Calculated properties

PBEsol (partly with r²SCAN force constants) + T-matrix and Boltzmann transport predicts that Sn on Te's site in ZnTe (F-43m) (charge -2, no free-carrier scattering, 1e20 defects/cm³) (remark: the same calculation in r2SCAN missed its lab check on dopants that give free carriers; the defect's scattering is probably a little low; the change in the bonds probably reaches beyond the atoms calculated) has a phonon thermal conductivity at 200 K of 21.3 W m-1 K-1, a phonon thermal conductivity at 400 K of 11.2 W m-1 K-1 and a phonon thermal conductivity at 600 K of 7.12 W m-1 K-1.
r²SCAN molecular dynamics gives the recoil ejection of HfCl from the surface of a-HfO₂ with OH at 6.7 per nm², then chlorine-substituted (Cl for OH, 3.3 per nm²) (single trajectory, E_recoil = 14.33 eV, HfCl with its bridging ligands kicked collectively along the outward normal, 5 Hf–O + 1 Hf–Cl + 1 Cl–Hf bonds to the surface, Hf depth 3.39 Å below the top atom, cell area 1.19 nm², 0 K, leaving fragment = kicked atoms + ligands still attached − any lost) (remark: may be off, as the trajectory didn't conserve energy well; a learned potential made the glass) a kinetic energy associated with the fragment's normal velocity at 178.3 fs of 1.31 eV, a kinetic energy associated with the fragment's normal velocity at 232.09 fs of 0.47 eV, a kinetic energy associated with the fragment's normal velocity at 352.27 fs of 0.19 eV, a kinetic energy associated with the fragment's normal velocity at 460.23 fs of 0.29 eV and a kinetic energy associated with the fragment's normal velocity at 549.28 fs of 0.54 eV.
r²SCAN+rVV10//rev-vdW-DF2 gives AlH(EtCp) adsorbed on Al/Ru-terminated RuAl(110) (remark: the same calculation in rev-vdW-DF2 missed its lab check; an adsorbate's ring lies on the surface, and has nearly left its metal; some starts fell apart, so it may be short-lived; the slab's lower magnetic state isn't used) an energy of formation from Al(s), CH₄(g) and H₂(g) of 4.66 eV.
LAK on r²SCAN geometries gives an O atom (bonded to 3 In and 1 Zn; 2.77 Å from the defect) at interstitial H (charge -1; as H on metal; nearest metals Zn at 1.9 Å, In at 1.9 Å, In at 2.1 Å, In at 3.1 Å and In at 3.2 Å) in amorphous In-Ga-Zn-O (In:Ga:Zn = 3:1:1) (remark: such values missed their lab check; a learned potential made the glass; usually not the lowest form at this charge; includes a lasting rearrangement of the glass) a ¹⁷O quadrupolar coupling constant C_Q of 2.46 MHz.
CCSD(T) with measured sublimation enthalpies and rev-vdW-DF2's formation energy of the solid gives the reaction WOF4(g) + 5 SiH2Cl2(g) → WSi2(s) + 2 SiF2(g) + SiO(g) + 10 HCl(g) a 298 K reaction enthalpy of 6.88 eV.
HISS predicts that interstitially incorporated H close to where the SiO₂ film meets the 4H-SiC(1-100) substrate (5.6 Å into the 4H-SiC from interface 2, bonded to 1 C at charge +1, bonded to 4 Si at charge -1) (remark: one site in one model; a metastable level in HSE06; the same calculation in HSE06 missed its lab check) has an ε(+1/0) − E_VBM, 4H-SiC of 2.80 eV and an ε(0/-1) − E_VBM, 4H-SiC of 1.45 eV.
transition-state theory on RPBE with PBEsol's prefactor predicts that a Co monomer at a close-packed step on Rh(100) (remark: the same calculation in r2SCAN+rVV10 missed its lab check on barriers; the prefactor is assumed, and may be tenfold off) has a frequency per pathway of exchange descent at the step edge at 25 °C of 0.0065 s⁻¹, a frequency per pathway of exchange descent at the step edge at 100 °C of 5.9 s⁻¹, a frequency per pathway of exchange descent at the step edge at 250 °C of 14000 s⁻¹ and a frequency per pathway of exchange descent at the step edge at 400 °C of 1e+06 s⁻¹.
RPBE//r²SCAN+rVV10 gives a neutral S atom on N's site in bare AlN(11-20) (simulation cell of area 1.07 nm²) (remark: r2SCAN+rVV10 missed its lab check; the reference has a trapped carrier, so it depends on that one's depth) an E_seg,5→surf (negative if favorable) of -3.05 eV, a segregation energy from the fifth atomic layer to the second atomic layer (negative if favourable) of -1.32 eV, a segregation energy from the fifth atomic layer to the third atomic layer, negative if favourable of -0.69 eV and a segregation energy from the fifth atomic layer to the fourth atomic layer (negative if favourable) of -0.25 eV.